DFT results

Q: What does harmonic transition-state theory on rev-vdW-DF2 give for the formation of 2 N* from surface-bound N₂ on the (111) facet of Ir with NH already adsorbed at an areal density of 7.8 nm⁻² (1.03 nm² surface supercell) (remark: this method missed its lab check on clean surfaces' barriers; the layer has a lower arrangement that the search missed; the layer rearranges into a higher form than its reference, and a lower one may exist)?
A: The base-10 logarithm of the per-site reverse rate constant in s⁻¹ at 300 °C and unit coverages is -2.7 and the log10 γ (reaction probability per gas-phase collision with the surface, no blocking by the layer, 300 °C) is -30.4.

Task: estimate the harmonic transition-state theory on rev-vdW-DF2 result for Si₃H₈(ads) → SiH₃SiHSiH₃(ads) + H(ads) on MoSi₂(112) (tetragonal, Si termination, I precoverage 5.6 nm⁻²) (1.24 nm² surface supercell) (remark: this method missed its lab check on clean surfaces' barriers; the surface itself rearranges; the layer rearranges into a higher form than its reference, and a lower one may exist; the barrier may be far too high, as the path may not begin at the reactant's lowest pose; the search may have missed a lower arrangement of the layer).
Answer: base-10 logarithm of the per-site reverse rate constant in s⁻¹ at 300 °C and unit coverages 2.9

Q: What does harmonic transition-state theory on rev-vdW-DF2 give for the conversion of adsorbed BH₃ and adsorbed fluorine into adsorbed BH₂ and adsorbed HF on Pt(111) (remark: this method missed its lab check on barriers; only an estimate, as no saddle converged)?
A: The base-10 logarithm of the per-site reverse rate constant in s⁻¹ at 300 °C and unit coverages is 5.4.

Task: estimate the harmonic transition-state theory on optB88-vdW//rev-vdW-DF2 result for bond scission Si₂H₆* → SiH₃SiH₂* + H* on Ni/Si-terminated NiSi(111) bearing 1.9 coadsorbed dimethylaminopropoxide (dmap) per nm² (1.54 nm² cell, dmap: 1-dimethylamino-2-propoxide) (remark: the same calculation in rev-vdW-DF2 missed its lab check on clean surfaces' barriers; the layer rearranges into a lower form than its reference; the layer has a lower arrangement that the search missed; the surface itself rearranges).
Answer: base-10 logarithm of the per-site reverse rate constant in s⁻¹ at 300 °C and unit coverages 1.2

Task: estimate the harmonic transition-state theory on RPBE//rev-vdW-DF2 result for the reaction TiCpCl2* → TiCl2* + (Cp)* on Si/Ti-terminated Ti5Si3(0001) (remark: the program warned about an electronic state).
Answer: base-10 logarithm of the per-site reverse rate constant in s⁻¹ at 300 °C and unit coverages 6.8

Q: What does harmonic transition-state theory on RPBE//rev-vdW-DF2 give for the dissociation of adsorbed CH₃CH(C)NCHCNC(CH₂)CH₂ into adsorbed CH₃CH(C)NCHCNC(CH)CH₂ and H on Ni(111)?
A: The base-10 logarithm of the per-site reverse rate constant in s⁻¹ at 300 °C and unit coverages is 7.5.

Task: estimate the harmonic transition-state theory on optB88-vdW//rev-vdW-DF2 result for the elementary step *CH₃Br → *CH₃ + *Br over Sc/Si-terminated ScSi(010) (lattice parameters ordered c < a < b) (remark: the same calculation in rev-vdW-DF2 missed its lab check on barriers).
Answer: base-10 logarithm of the per-site reverse rate constant in s⁻¹ at 300 °C and unit coverages -10.7 and common logarithm of the reaction probability per molecule striking the surface from the gas at 300 °C 0.0

Task: estimate the harmonic transition-state theory on rev-vdW-DF2 result for the reaction SiCl4* → SiCl3* + Cl* on Si-terminated PtSi(011) (axes b < a < c) precovered with 5.1 Cl per nm² (1.58 nm² cell) (remark: this method missed its lab check on clean surfaces' barriers; the surface itself rearranges; the layer rearranges into a higher form than its reference, and a lower one may exist; the barrier may be too high, as the path starts above the reactants' lowest state).
Answer: base-10 logarithm of the per-site reverse rate constant in s⁻¹ at 300 °C and unit coverages 6.2